compound & symmetry & system & theory & remark & result & experimental value \\
\hline
TaNbO5 & Pmc21 & - & GGA-PBE & - & formation energy from the elements -2.70 eV/atom & - \\
GeSe2 & - & thin film exposing the (110) face, approximately 7 Å thick & GGA-PBEsol & - & WF 4.81 eV & - \\
Ni2B & I4/mcm & (101)-oriented surface, film thickness 4.8 Å & GGA-PBEsol & - & WF 5.07 eV & - \\
AgAu5 & C2/m & - & DFT-LDA & doubtful: it includes the strain energy of another functional's geometry & formation energy from the elements 0.01 eV/atom & - \\
Sn2MgGeO4 & Pm & 2D sheet, layer count 1 & DFT-LDA & - & computed E_g (direct) 2.460 eV & - \\
rhombohedral Sb & R-3m & - & revPBE+D3(BJ) & doubtful & DOS near E_F (about ±0.2 eV) 0.060 states/eV per atom & - \\
MnFeNi & P3m1 & neutral Ni vacancy, 27-atom cell & GGA-PBEsol & doubtful: the cells may be in different spin or electronic states, so their differences needn't come from the stated change & DOS near E_F (about ±0.4 eV) 1.396 states/eV per atom; near-E_F spin polarization 0.09 %; total spin moment per cell 1.484 μB; largest local spin magnetic moment μ_spin 0.872 μB & - \\
MoW2TaSe8 & Pmm2 & Vac(Se)^{0} defect (site 3 of 4), vs. pure elements, 24 atoms/cell & r2SCAN+rVV10 & - & formation energy E_f 2.74 eV & - \\
BaGa4Se7 & Pc & S substituting for Se (site 7 of 7), 1 in 14 & GGA-PBEsol & - & cell parameter a 7.607 angstrom; lattice parameter b 6.506 angstrom; unit cell dimension c 14.64 angstrom; mean distance between the dopant and its 3 nearest neighbours 2.370 angstrom; relative change in volume per atom -1.141 % & - \\
Zn3SSe2 & P63mc & - & HSEsol & - & computed energy gap 2.31 eV & - \\
CuAuO4F2 & C2 & 2D sheet, layer count 2 & PBE+D3(BJ) & - & electron affinity 6.00 eV & - \\
ZrHfS4 & C2/m & Nb(Hf) defect, on 1 of 6 sublattice sites & PBE+D3(BJ) & - & cell parameter a 13.03 angstrom; lattice parameter b 3.586 angstrom; unit cell dimension c 6.220 angstrom; mean distance between the dopant and its 6 nearest neighbours 2.480 angstrom; relative change in volume per atom -1.572 % & - \\
GeSSe & - & 2D sheet & GGA-PBEsol & doubtful & electron affinity 5.62 eV & - \\
ZrHfCN & P4/mmm & Vac(Hf)^{0} defect, 32-atom simulation cell & GGA-PBEsol & - & mean radial shift ⟨Δr⟩ of the defect's first neighbours (negative if inward) 0.117 angstrom; displacement d_max of the most displaced host atom 0.121 angstrom & - \\
CsCl-type KCl & - & (110)-oriented surface, film thickness 10.9 Å & PET-OMat-S (machine-learned potential) & - & γ_surf 0.18 J/m^2 & KCl (Fm-3m): mean surface energy = 0.11 J/m² (298 K) \\
Ge2N2O & Cmc2_1 & (010)-oriented surface, film thickness 5.8 Å & PBE0@PBE & - & computed energy gap 3.67 eV & - \\